| compound | symmetry | system | functional | remark | result |
|---|---|---|---|---|---|
| Ag2CuIn4Ni | #187 | superlattice period 2 + 2 | SOGGA | - | density of states within about 0.4 eV of the Fermi level 0.404 states/eV per atom |
| AgCu2 | #63 | - | optB88-vdW | doubtful: it includes the strain energy of another functional's geometry | formation energy 0.10 eV per atom |
| AsCaEuMgP | #36 | - | MACE-MPA-0 (machine-learned potential) | - | volume 25.2 Å³ per atom |
| HfSiW | #62 | - | SG4 | - | calculated band gap 0.00 eV |